Calculations on Sr2Ga6Al7Si (P1) (far pair) with HSE06 hybrid DFT yield an average DOS within approximately ±0.4 eV of the Fermi level of 0.231 states/eV per atom.

With r2SCAN meta-GGA, we obtain for a neutral missing zinc atom (site 4 of 4) in Zn$_8$Sc$_3$Y (P3m1, trigonal) (36 atoms per supercell) an average DOS within approximately ±0.4 eV of the Fermi level of 0.725 states/eV per atom.

With WC, we obtain for HgZnAs$_4$ (F222, orthorhombic) an average DOS within approximately ±0.4 eV of the Fermi level of 0.137 states/eV per atom.

Calculations on Sc substituting for Zr (site 2 of 2) in Hf4Zr3N8 (C2/m) (1 in 6) with r2SCAN meta-GGA yield an average DOS within approximately ±0.4 eV of the Fermi level of 0.191 states/eV per atom.

With DFT (PBEsol), we obtain for NiZr$_{12}$Si$_{11}$ (Imm2, orthorhombic) an average DOS within approximately ±0.4 eV of the Fermi level of 0.445 states/eV per atom.

With AM05, we obtain for Ag$_4$Mg$_2$Ba (I4/mmm, tetragonal) an average DOS within approximately ±0.4 eV of the Fermi level of 0.387 states/eV per atom.

With HISS+SOC, we obtain for YLa$_3$Si$_4$ (Amm2, orthorhombic) an average DOS within approximately ±0.4 eV of the Fermi level of 0.544 states/eV per atom and a mixing enthalpy with respect to Cmcm LaSi and Cmcm YSi of 4.558 meV atom⁻¹.

With SOGGA11, we obtain for Al$_4$CuPdCa$_2$ (Amm2, orthorhombic) an average DOS within approximately ±0.4 eV of the Fermi level of 0.392 states/eV per atom.

With r2SCAN meta-GGA, we obtain for a neutral manganese-on-silicon antisite in MnCeSi (P4/nmm, tetragonal) (24 atoms per supercell) an average DOS within approximately ±0.4 eV of the Fermi level of 1.671 states/eV per atom.

Calculations on La6PSb5 (C2/m) with HSE06 hybrid DFT yield an average DOS within approximately ±0.4 eV of the Fermi level of 0.110 states/eV per atom.

With r2SCAN meta-GGA, we obtain for a neutral missing aluminum atom (next to 8 Al and 4 Ti) in Al$_2$AgTi (P4mm, tetragonal) (32 atoms per supercell) an average DOS within approximately ±0.4 eV of the Fermi level of 0.573 states/eV per atom.

With r2SCAN meta-GGA, we obtain for strontium substituting for barium in Cu$_2$RhBa (R3m, rhombohedral) (site fraction 1/8) an average DOS within approximately ±0.4 eV of the Fermi level of 0.532 states/eV per atom.

With r2SCAN meta-GGA, we obtain for a neutral N interstitial in B3N2As (P3m1) (48-atom cell) an average DOS within approximately ±0.4 eV of the Fermi level of 0.050 states/eV per atom.

With HSE06 hybrid DFT, we obtain for tungsten substituting for palladium in FeSi-type AlPd (site fraction 1/16) an average DOS within approximately ±0.4 eV of the Fermi level of 0.265 states/eV per atom.

Calculations on silicon substituting for phosphorus in Cu$_4$CaP$_2$ (R-3m, rhombohedral) (site fraction 1/8) with MS-PBEl yield an average DOS within approximately ±0.4 eV of the Fermi level of 0.222 states/eV per atom.

Calculations on potassium substituting for barium in NiBa$_2$O$_4$ (I4/mmm, tetragonal) (10% K substitution) with HSE06 hybrid DFT (remark: doubtful: the cell isn't fully relaxed) yield an average DOS within approximately ±0.4 eV of the Fermi level of 0.020 states/eV per atom, a total spin magnetic moment of the cell of 7 μ_B and a maximum local spin moment of 1.065 μ_B.